DFT results

Calculations on one HF molecule in hydrogenated a-SiCN containing 21 atom % H (Si46N32C26H28 supercell) with transition-state theory on PBE0-D3(BJ) on r2SCAN+rVV10 geometries (remark: not checked against measurements; the glass is a bond-switching model; for the intact gas, which may also react with the glass; may be too low, as a cell with no path isn't counted; uncertain by an order of magnitude or more; a real film may be far more permeable; in some cells the gas reacts beyond the saddle, or one of the path's saddles is unconfirmed, so the barrier may be too low) yield a log10 permeability in mol/(m s Pa) at 200 °C (dilute-gas limit, median of 3 cells) of -19.3 and a log10 permeability in mol/(m s Pa) at 400 °C (dilute-gas limit, median of 3 cells) of -17.8.
With ωB97M-V//ωB97X-D3(BJ), we obtain for the gas-phase dissociation Al(O2CH)3⁻ (rearranged) → Al(O2CH)2⁻ (rearranged) + O2CH (remark: not checked against measurements; the ion is at best metastable) a dissociation energy D_0 of 4.34 eV.